{"formula": "hydroxylated monoclinic HfO2(-111), with 2.3 terminal OH and 2.3 bridging OH per nm²", "case": "Cl atom (bonded to Ge, and to Hf of the surface) of intact adsorbed GeCl4, coverage 0.76 per nm²", "xc": "HSE06 ΔSCF on r2SCAN+rVV10 geometries", "remark": "its lab check passed, but had no case like this; at best metastable, as a reacted form is lower", "Cl 2p3/2 BE (vs. E_vac of the adsorbate-free surface, one-point calibration to experiment) [eV]": 203.79}
{"formula": "clean W(110)", "case": "Cl atom (bonded to Al, and to W of the surface; one of 2 alike) of intact adsorbed AlCl3, coverage 0.88 per nm²", "xc": "RPBE ΔSCF on r2SCAN+rVV10 geometries", "remark": "its lab check passed, but had no case like this; at best metastable, as a reacted form is lower", "BE(Cl 2p3/2) relative to the Fermi edge with single-line experimental calibration [eV]": 199.01}
{"formula": "bare, unpassivated (1̄11) surface of the monoclinic polymorph of ZrO₂", "case": "Cl atom (bonded to Al, and to Zr of the surface) of intact adsorbed AlMe2Cl, coverage 0.75 per nm²", "xc": "HSE06 ΔSCF on r2SCAN+rVV10 geometries", "remark": "its lab check passed, but had no case like this", "Cl 2p3/2 BE (vs. E_vac of the adsorbate-free surface, one-point calibration to experiment) [eV]": 204.09}
{"formula": "wurtzite ZnO(101̄0) fluorinated to 11.9 F/nm²", "case": "Cl atom (in Cl3Zr; bonded to Zr, and to Zn of the surface) of reacted ZrCl4 (split into Cl3F2Zr (with F2 from the slab, on O and Zn) and Cl (on Zn)), coverage 0.75 per nm²", "xc": "PBEsol ΔSCF on r2SCAN+rVV10 geometries", "remark": "its lab check passed, but had no case like this; the surface is metastable, as it has a lower form; other products may be lower", "Cl 2p3/2 BE (vs. E_vac of the adsorbate-free surface, one-point calibration to experiment) [eV]": 205.85}
{"formula": "bare Ta(110)", "case": "Cl atom (in Cl3Hf; bonded to Hf, and to 3 Ta of the surface; one of 2 alike) of the adsorbed product of the step HfCl4 → HfCl3* + Cl*, coverage 0.81 per nm²", "xc": "PBEsol ΔSCF on r2SCAN+rVV10 geometries", "remark": "its lab check passed, but had no case like this; the product may have lower forms", "BE(Cl 2p3/2) relative to the Fermi edge with single-line experimental calibration [eV]": 200.28}
{"formula": "Cl-terminated Si(100)-(2×1) (one Cl per dimer atom)", "case": "surface Cl atom (with no bond; accepting an H bond from O; 1.0 Å below the adsorbate-free surface's top heavy atom) beside reacted BuPO3H2 (bonded to the surface, from which Cl came loose), coverage 0.42 per nm²", "xc": "r2SCAN ΔSCF on r2SCAN+rVV10 geometries", "remark": "its lab check passed, but had no case like this; other products may be lower", "Cl 2p3/2 BE (vs. E_vac of the adsorbate-free surface, one-point calibration to experiment) [eV]": 202.98}
{"formula": "clean a-Al₂O₃ slab", "case": "Cl atom (bonded to Si, and to Al of the surface) of intact adsorbed SiMe3Cl, coverage 0.90 per nm²", "xc": "PBEsol ΔSCF on r2SCAN+rVV10 geometries", "remark": "its lab check passed, but had no case like this; one small patch, and a learned potential made the glass; at best metastable, as a reacted form is lower", "Cl 2p3/2 BE (vs. E_vac of the adsorbate-free surface, one-point calibration to experiment) [eV]": 206.27}
{"formula": "NH₂/H-terminated AlN(101̄0) (one NH₂ on each top-layer Al, one H on each top-layer N)", "case": "Cl atom (bonded to Si; one of 2 alike) of intact adsorbed SiCl4, coverage 1.08 per nm²", "xc": "HSE06 ΔSCF on r2SCAN+rVV10 geometries", "remark": "its lab check passed, but had no case like this", "Cl 2p3/2 BE (vs. E_vac of the adsorbate-free surface, one-point calibration to experiment) [eV]": 202.11}
{"formula": "bare cubic TaN(100), distorted", "case": "Cl atom (bonded to Mo) of intact adsorbed MoCl5, coverage 0.65 per nm²", "xc": "RPBE ΔSCF on r2SCAN+rVV10 geometries", "remark": "its lab check passed, but had no case like this; the thin slab distorts; the surface is metastable, as it has a lower form; may be in another magnetic state; the slab is probably too thin, so it may be 0.4 eV off", "BE(Cl 2p3/2) relative to the Fermi edge with single-line experimental calibration [eV]": 197.45}